GaN(0001) with 3 Cl per 4 outermost Ga atoms, ligand transfer Cl* + Al(CH3)3 → CH3* + AlCl(CH3)2, which hands CH3 to a top Ga atom (originally bonded to 3 N and 2 Cl), cell area 1.05 nm² by HSE06-D3(BJ)//r2SCAN+rVV10 (remark: not checked against measurements; the polar slab has an unscreened field) -> pre-reaction adsorption energy, negative for a bound state -0.78 eV, energy of reaction from the isolated reactants to the adsorbed products, without desorption -1.17 eV
(100)-oriented Si0.5Ge0.5 with a bare surface (tilted dimers, p(2×2) superstructure), Si atom (bonded to 2 H and 2 I) of intact adsorbed SiH2I2, surface coverage 0.82 nm⁻² by r2SCAN+rVV10 (remark: one random arrangement of the alloy; at best metastable, as a reacted form is lower) -> shortest Si–H bond 1.47 Å, distance from Si to its farthest bonded H neighbor 1.48 Å, shortest Si–I bond 2.43 Å, distance from Si to its farthest bonded I neighbor 2.51 Å, height z (z = 0 at the top heavy atom of the adsorbate-free surface) 2.1 Å
bare TiN(100) surface, etch step CH3Cl(g) → CH3 (on 1 Ti) + Cl (on 1 Ti) (CH3Cl breaking its C-Cl bond), cell area 1.16 nm² by RPBE//r2SCAN+rVV10 (remark: not checked against measurements; its electronic state is in doubt) -> pre-reaction adsorption energy, negative for a bound state 0.13 eV, E(product) − E(separated reactants) -1.22 eV
OH-terminated α-cristobalite SiO2(101) with 4.9 single Si-OH groups per nm², band of the O-H stretch of hydrogen-bonded OH bonded to Si (one mode per cell) at the reacting site after the step O-SiMe3* + AlCl3 → O-AlCl2* + SiMe3Cl (earlier: SiMe3(NMe2) binds at O-H and loses NMe2 as HNMe2), simulation cell of 1.6 nm² by GGA-PBEsol (remark: the product may have lower forms) -> ⟨d⟩ of the stretching bonds 0.988 Å
w-aluminum nitride, nearest-neighbor Ga(Al)–Y(Al) pair, charge +1, spin 1/2, about C1 symmetry, nucleus: N with 4 Al at 1.85 to 1.91 Å, 2.79 Å from the atom with the most spin by DD-PBE0 on HSE06 geometries -> isotropic ¹⁴N hfcc 2.80 MHz, axial part b of the ¹⁴N hyperfine interaction (A∥ = a_iso + 2b) 3.78 MHz, ¹⁴N nuclear quadrupole coupling constant 0.23 MHz, Voronoi spin population of the atom 0.066 electrons
diamond(100)-(2×1) surface whose dimer atoms each carry one H, etch step (*C)2(*CH)CH → the surface without it + CH2(g) (CH2 leaving, with its neighbour's H), cell area 1.01 nm² by HSE06-D3(BJ)//r2SCAN+rVV10 (remark: r2SCAN+rVV10 missed its lab check on desorption; for the first to leave a perfect terrace; its electronic state is in doubt; other bonds change too) -> energy of reaction with the products at infinite separation 11.18 eV
CoSi2 [Fm-3m], Rh migration by the vacancy mechanism, starting from Rh on Si's site and a vacancy of Si, whose lowest pair has Rh moved to Co's site, rich limits set by the pure elements or spontaneous vacancies, ignoring other compounds by optB86b-vdW on r2SCAN geometries (remark: the same calculation in r2SCAN missed its lab check; an upper bound; a lower path may be missing; diffusion in real samples may be far faster) -> diffusion activation energy at the equilibrium vacancy concentration under Co-rich conditions 2.92 eV, diffusion activation energy at the equilibrium vacancy concentration under Si-rich conditions 3.59 eV
gaseous In(dmp), name: (3-dimethylaminopropyl)indium by G0W0@ωB97X-D3(BJ)//ωB97X-D3(BJ) (remark: not checked against measurements) -> negative of the energy of occupied level 14 relative to vacuum, counted from the highest, degenerate levels grouped 20.2 eV, negative of the energy of occupied level 15 relative to vacuum, counted from the highest, degenerate levels grouped 21.9 eV, negative of the energy of occupied level 16 relative to vacuum, counted from the highest, degenerate levels grouped 22.8 eV, negative of the energy of occupied level 17 relative to vacuum, counted from the highest, degenerate levels grouped 22.8 eV, negative of the energy of occupied level 18 relative to vacuum, counted from the highest, degenerate levels grouped 23.5 eV, negative of the energy of occupied level 19 relative to vacuum, counted from the highest, degenerate levels grouped 24.5 eV
oxidative attack of H2SO5 in water on the Si–Si bond of Si(OH)2-Si at a (100)-type edge of the hydrogen-terminated Si10 cage model of silicon, 1 mol dm⁻³ preassociated etchant, 3 further water molecules treated explicitly, oxidation in more than one elementary step by ωB97M-V/C-PCM//B3LYP-D4 (remark: this method missed its lab check) -> ΔG of the reactant complex vs. separated reactants (25 °C) 15.5 kJ/mol, Gibbs free energy of the first transition state (Si-O bond formation and H transfer) relative to the separated reactants at 25 °C 77.2 kJ/mol, Gibbs free energy of the intermediate (adduct) relative to the separated reactants at 25 °C 49.7 kJ/mol, ΔG‡ of TS2 measured from the separated reactants at 25 °C (Si–O formation with Si–Si and O–O scission and 2 H transfers) 86.5 kJ/mol, G(product complex) − G(separated reactants) at 25 °C -510.5 kJ/mol
Si30B8O72 model of borosilicate glass with four B for every 15 Si, one NH3 molecule, at one cell's bottleneck, in a ring of 8 Si, 2 B and 10 O atoms, centred 2.02 Å from the nearest atom of the undisturbed glass, closest contact H to O 2.28 Å by r2SCAN+rVV10 (remark: the glass is a bond-switching model) -> jump length across the barrier 3.0 Å, max. net displacement of a matrix atom in the diffusion jump 0.4 Å, hopping barrier for that one jump from its shallower minimum, using coarser settings 0.49 eV, diffusion barrier of that individual hop from its more stable site, with coarser settings 1.02 eV
4H-silicon carbide, nearest-neighbor As(Si)–Cl(C) pair, 4H polytype, charge -1, spin 1/2, on the hexagonal site of C and the hexagonal site of Si, about C1 symmetry, nucleus: Si with 4 C at 1.88 to 1.89 Å, 2.66 Å from the atom with the most spin by HSE (remark: the isotropic part lacks core polarization) -> ²⁹Si A-tensor principal component of least magnitude -14.4 MHz, middle principal silicon-29 HFC value by magnitude -14.6 MHz, ²⁹Si A-tensor eigenvalue of greatest magnitude -19.9 MHz
ZB gallium arsenide, W(Ga), total magnetization (μB): 2 for q = +1, 1 for q = 0 by r²SCAN (remark: the spin is unsure; this method missed its lab check) -> trap level Et − Ev (+/0) 0.76 eV, donor ionization energy (+/0) 0.20 eV
β-Si3N4(0001) with surface densities of 6.0 NH2/nm² and 6.0 NH/nm², etch step (*N)2(*NH)SiF + HF(g) + NH3(g) → (*N)2SiF2···*NH2 + NH3(g) (HF adding across the Si-N back bond (to *NH), with NH3 as the proton's relay), cell area 1.50 nm² by rev-vdW-DF2//r2SCAN+rVV10 (remark: r2SCAN+rVV10 missed its lab check on barriers) -> E(TS) − E(adsorbed state) 1.54 eV, TS energy relative to separated reactants 0.36 eV, reverse barrier from an intermediate 0.86 eV, overall activation energy with desorption included, taken as the largest climb from any state to a later one 1.54 eV
α-Ga2O3 (R-3c) doped with Sb on 3.12% of the Ga sites (1.3×10²¹ cm⁻³), neutral dopants in a periodic supercell, undoped r2SCAN lattice parameters, without SOC by TASK on r2SCAN geometries (remark: not checked against measurements) -> Sb p level centre in the conduction band, measured from the valence-band maximum 7.23 eV, bottom of the Sb p level in the conduction band (above the valence band edge) 7.02 eV, E_top of the Sb p conduction-band level, E − E_VBM 7.39 eV, filling of the Sb p level in the conduction band 0.0 %, share on Sb of the Sb p level in the conduction band 37 %
zinc blende indium phosphide, S(i), in the most stable geometry along its diffusion pathway by HSE (remark: the same calculation in r2SCAN missed its lab check) -> defect relaxation volume for q = 0 21.9 Å^3
4H-SiC (P63mc) with Cd on 2.78% of the C sites (1.3×10²¹ cm⁻³), periodic array of neutral dopants, site beside 4 Si (hexagonal), at the undoped r2SCAN lattice, site symmetry 3m, no spin-orbit coupling by HSE06 on r2SCAN geometries (remark: not checked against measurements; another form is close in energy, and other methods may prefer it) -> calculated mean energy of the third-lowest minority-spin impurity band in the gap (above the valence band edge) 2.98 eV, calculated bottom of the third-lowest minority-spin impurity band in the gap (above the valence band edge) 2.90 eV, calculated top of the third-lowest minority-spin impurity band in the gap (above the valence band edge) 3.17 eV, filling of the third-lowest minority-spin impurity band in the gap 0.0 %, share on Cd of the third-lowest minority-spin impurity band in the gap 26 %, share on Cd's neighbors of the third-lowest minority-spin impurity band in the gap 29 %
CH3CH(CH3)NH2 adsorbed on Al-terminated NiAl(100) by rev-vdW-DF2 (remark: this method missed its lab check on binding energies) -> harmonic Gibbs free energy of adsorption at 10 Pa and 200 °C -0.22 eV, harmonic Gibbs free energy of adsorption at 10 Pa and 300 °C 0.04 eV, harmonic Gibbs free energy of adsorption at 10 Pa and 400 °C 0.29 eV
magnesium zinc oxide (MgZnO2) [Pmc2_1], Pb(Zn), atomically ordered alloy by r2SCAN with HSE06 band edges (remark: spin-orbit coupling matters here, and is left out; an unsure finite-size correction; the host's gap may be too narrow) -> trap level Et − Ev (2+/+) 1.35 eV, trap depth Ec − Et (2+/+) 2.51 eV
Si-doped GaP (F-43m, 3.9×10²⁰ cm⁻³, 1.56% of Ga sites substituted), neutral dopants in a periodic supercell, undoped r2SCAN lattice parameters, without SOC by LAK on r2SCAN geometries (remark: not checked against measurements) -> Fermi energy measured from the bottom of the conduction band for rigid filling of the undoped host bands with as many electrons 0.138 eV, DOS at the Fermi level in the rigid-band approximation (undoped host, same electron density) 4.5e+21 per eV per cm³
polar orthorhombic (Pca21) Hf0.5Zr0.5O2 with Sr on 6.25% of the cation sites and Ta on 12.5% of the cation sites, stress-free, one quasi-random Hf13Zr13Ta4Sr2O64 cell, uniform polarization reversal with oxygen crossing the cation planes, through Pbcm by r2SCAN+rVV10 (remark: not checked against measurements) -> ferroelectric switching barrier 142.6 meV per formula unit, energy difference between the reversed and initial states at fixed dopant positions -0.2 meV per formula unit, Ps along c (ΔP/2) 72.8 μC cm⁻²
gaseous Ir(OAc)3, name: tris(acetato)iridium by G0W0@ωB97X-D3(BJ)//ωB97X-D3(BJ) (remark: not checked against measurements) -> negative of the energy of occupied level 1 relative to vacuum, counted from the highest, degenerate levels grouped 8.3 eV, negative of the energy of occupied level 2 relative to vacuum, counted from the highest, degenerate levels grouped 8.7 eV, negative of the energy of occupied level 3 relative to vacuum, counted from the highest, degenerate levels grouped 10.9 eV, negative of the energy of occupied level 4 relative to vacuum, counted from the highest, degenerate levels grouped 11.2 eV, negative of the energy of occupied level 5 relative to vacuum, counted from the highest, degenerate levels grouped 11.5 eV, negative of the energy of occupied level 6 relative to vacuum, counted from the highest, degenerate levels grouped 12.1 eV
Pd at the hcp Ru Σ7 (21-30)[0001] symmetric tilt GB, area per solute atom of 0.61 nm² by r²SCAN (remark: only its sign was checked against measurements; the host has moments that may be an artifact) -> Rice-Wang ΔW_sep per solute, most favorable free-surface site on either side of the fracture (< 0 embrittling) -0.66 eV, change in work of separation per area, solute in the most favourable surface site on either side of the fracture -0.17 J/m^2
interstitial oxygen close to the interface of Al2O3 with the (0001) face of 4H-SiC, 0.4 Å into the amorphous Al2O3 from interface 2, the C face, (000-1), of 4H-SiC against Al2O3, bonded to 1 Al + 1 C at charge +1, bonded to 1 Al + 1 C at charge 0, Fermi level at the VBM of 4H-SiC, against O2 molecules by HISS (remark: one site in one model; not checked against measurements) -> formation energy, charge state +1 -1.77 eV, formation energy, charge state 0 -1.64 eV
Co(PF3)3* → Co(PF3)2* + PF3* on Co(0001) by r2SCAN+rVV10//rev-vdW-DF2 (remark: the same calculation in rev-vdW-DF2 missed its lab check; a bond is so stretched that an adsorbate may be little more than its pieces; a ligand is bound by another atom than usual; its magnetic state may differ from rev-vdW-DF2's) -> activation energy from the adsorbed reactant 0.42 eV